Computed values

Ag₅Pd₃ in P2/m, with the lattice vectors of Ag₅Cu₃ by GGA-PBEsol -> electronic density of states near the Fermi level (within about 0.2 eV) 0.375 states/eV per atom
B19 TiPt in Pmma, under uniaxial strain of +3% in the [010] direction by WC -> electronic density of states near the Fermi level (within about 0.2 eV) 1.170 states/eV per atom, avg. Fermi velocity vF 2.815 10⁵ m/s, longitudinal stress in uniaxial tension (+) or compression (−) 7.671 GPa
ZrTi2V6 in C2/m by BLYP -> electronic density of states near the Fermi level (within about 0.2 eV) 1.583 states/eV per atom
In4BiSe3 in I4/mmm by HSE06 hybrid DFT -> electronic density of states near the Fermi level (within about 0.2 eV) 0.318 states/eV per atom
Pt₃S₃TeSe₂ in Cm, (001)-plane biaxial strain: -1.6% by WC -> electronic density of states near the Fermi level (within about 0.2 eV) 0.211 states/eV per atom
InAl3P4 in Fmmm, on the lattice of InAl3As4 by WC -> electronic density of states near the Fermi level (within about 0.2 eV) 0.494 states/eV per atom
GaAlSb2 in Cm by GGA-PBEsol -> electronic density of states near the Fermi level (within about 0.2 eV) 0.389 states/eV per atom, avg. Fermi velocity vF 10.06 10⁵ m/s
NbAu₂ in Fd-3m by MN15-L -> electronic density of states near the Fermi level (within about 0.2 eV) 1.523 states/eV per atom
TaV2C2 in R-3m, +1.6% biaxial strain in the (11-20) plane, other dimensions held by r2SCAN meta-GGA -> electronic density of states near the Fermi level (within about 0.2 eV) 0.530 states/eV per atom, E_strained − E_unstrained 10.43 meV atom⁻¹, half-trace of the in-plane stress tensor (compression negative) 9.155 GPa
Re₂CrMn₃ in R-3m by HSE06 hybrid DFT -> electronic density of states near the Fermi level (within about 0.2 eV) 0.493 states/eV per atom, Hill shear modulus 151.5 GPa, polycrystalline Young's modulus (Hill) 399.8 GPa, stiffness matrix element C11 558.6 GPa, stiffness matrix element C12 278.8 GPa, stiffness matrix element C13 261.8 GPa
rutile VO₂, strained +2.25% in shear between [110] and [001] by r2SCAN meta-GGA -> electronic density of states near the Fermi level (within about 0.2 eV) 0.460 states/eV per atom, degree of spin polarisation around EF 100 %, maximum spin magnetic moment on a single atom 1.120 Bohr magnetons, E_strained − E_unstrained 2.016 meV atom⁻¹, shearing stress 2.921 GPa
CaTl₂Bi₂ in P6₃/mmc by HSE06 hybrid DFT -> electronic density of states near the Fermi level (within about 0.2 eV) 0.180 states/eV per atom